Simulation summary

compound, symmetry, system, functional, remark, result
Fe2ZnAl, I-4m2, "(100) surface, 5.4 Å film", r2SCAN+rVV10, -, average DOS within approximately ±0.2 eV of the Fermi level 0.629 states/eV per atom; largest local magnetic moment (spin contribution) 2.935 μB
(001)-oriented AgBa2O4 surface, I4/mmm, 12.9 Å thin film, HSE12s, -, average DOS within approximately ±0.2 eV of the Fermi level 0.061 states/eV per atom
(100)-oriented GaCuPt2 surface, I4/mmm, 9.9 Å thin film, DFT-r2SCAN, doubtful, average DOS within approximately ±0.2 eV of the Fermi level 0.376 states/eV per atom
Mg2Si (magnesium silicide), Pnma, "(001) surface plane, 16.0 Å thin film", DFT-HSE06, -, average DOS within approximately ±0.2 eV of the Fermi level 0.110 states/eV per atom
(11-20)-oriented Cu4ScP2 surface, R-3m, 7.8 Å thin film, DFT-PBEsol, -, average DOS within approximately ±0.2 eV of the Fermi level 0.255 states/eV per atom
Ni8Sb, I4/mmm, "(001) surface, 5.4 Å film", DFT-HSE06, "doubtful: the cells may be in different spin or electronic states, so their differences needn't come from the stated change", average DOS within approximately ±0.2 eV of the Fermi level 0.308 states/eV per atom; spin polarisation in the vicinity of the Fermi level 18.99 %; largest local magnetic moment (spin contribution) 0.970 μB
Sc4ZrRh5, P4/mmm, -, r2SCAN+SOC, -, average DOS within approximately ±0.2 eV of the Fermi level 0.485 states/eV per atom
MoPt5, P-62m, -, DFT-r2SCAN, -, average DOS within approximately ±0.2 eV of the Fermi level 1.136 states/eV per atom
Hf2MnRh, P4/mmm, "(110) surface, 6.7 Å film", optB88-vdW, -, average DOS within approximately ±0.2 eV of the Fermi level 0.951 states/eV per atom; spin polarisation in the vicinity of the Fermi level -47.38 %; largest local magnetic moment (spin contribution) 2.104 μB
TiSTe, R-3m, "sheet, 2 layers", optB88-vdW, -, average DOS within approximately ±0.2 eV of the Fermi level 0.513 states/eV per atom
(100)-oriented AlZnPd2Sr surface, I-4m2, 6.3 Å thin film, rev-vdW-DF2, -, average DOS within approximately ±0.2 eV of the Fermi level 0.504 states/eV per atom
(11-20)-oriented Sn2NiBa surface, R-3m, 4.3 Å thin film, r2SCAN+rVV10, -, average DOS within approximately ±0.2 eV of the Fermi level 0.840 states/eV per atom